Calculated properties

## monoclinic CoC₂N₂S₂ (space group C2/m, no. 12), two-dimensional structure, 1 layer
rev-vdW-DF2 results
cleaving energy: 0.3 J/m^2

## orthorhombic AlB₂N₂P (space group Imm2, no. 44), (1 0 0)-oriented surface, 5.3 Å film
DFT-r2SCAN results
valence band maximum below the vacuum level: 4.5 eV

## trigonal GaAl₂P₂As (space group P3m1, no. 156), (112̄0)-oriented surface, 7.8 Å film
DFT-PBE results
conduction band minimum below the vacuum level: 4.1 eV

## orthorhombic YScTa₂Ga₄As₄ (space group C222, no. 21), neutral Ta vacancy, 24-atom cell
DFT-PBEsol results
density of states within about 0.4 eV of the Fermi energy: 0.480 states/eV per atom

## tetragonal Sr₂HfPbO₆ (space group P4/mmm, no. 123)
HSE06@PBE results
computed E_gap: 3.6 eV

## rock-salt NaCl, neutral Cu interstitial, 32-atom cell, Na-rich
DFT (LDA) results
remark: doubtful: it includes the strain energy of another functional's geometry
ΔE_f: 3.8 eV

## rhombohedral NaSbSSe (space group R3m, no. 160), (112̄0)-oriented surface, 6.1 Å film
HSE06@PBE results
computed E_g^dir: 1.389 eV

## tetragonal YC2 (space group I4/mmm), Sc substituting for Y, 1 in 8
DFT (LDA) results
density of states within about 0.4 eV of the Fermi energy: 0.271 states/eV per atom

## SnSiO4 (space group C2221), (110) surface, 5.1 Å film
r²SCAN+D3(BJ) results
valence band maximum below the vacuum level: 8.6 eV

## trigonal Zn₆Te₅Se (space group P31m, no. 157), neutral Te vacancy (site 1 of 2), 36-atom cell
HSE03 results
computed largest gap near E_F: 1.636 eV
computed gap between the highest occupied and lowest unoccupied levels: 1.636 eV

## Nb₂AlC MAX phase, neutral Nb self-interstitial, 32-atom cell
DFT-r2SCAN results
density of states within about 0.4 eV of the Fermi energy: 0.372 states/eV per atom

## BiFeO3 (space group R3c), (11-20) surface, 10.9 Å film
DFT-PBEsol results
remark: not the ground state; doubtful: the cells may differ in a second way, such as a distortion that only some of them made, so their differences needn't come from the stated change
density of states within about 0.2 eV of the Fermi energy: 0.509 states/eV per atom
spin polarization around the Fermi energy: -74.27 %
highest spin moment of any atom: 3.265 μ_B

## beta-Si₃N₄ (space group P6₃/m, no. 176), (0001)-oriented surface, 7.3 Å film
DFT-PBE results
valence band maximum below the vacuum level: 5.8 eV

## rhombohedral FeCSe₃ (space group R3̄c, no. 167), Al incorporated on the C sublattice, 1 in 6
DFT-PBEsol results
a-axis length: 5.793 Å
c-axis length: 16.83 Å
mean dopant-site bond length (CN = 3): 2.424 Å
volume change per atom: 1.694 %

## tetragonal Ti₂Ag (space group I4/mmm, no. 139), (0 0 1)-oriented surface, 12.1 Å film
PET-OMat-S (machine-learned potential) results
surface energy γ: 2.5 J/m^2

## trigonal HfTi₂N₃ (space group P3̄m1, no. 164), Zr incorporated on the Ti sublattice, 1 in 8
DFT-PBEsol results
a-axis length: 3.083 Å
c-axis length: 7.472 Å
mean dopant-site bond length (CN = 6): 2.209 Å
volume change per atom: 2.271 %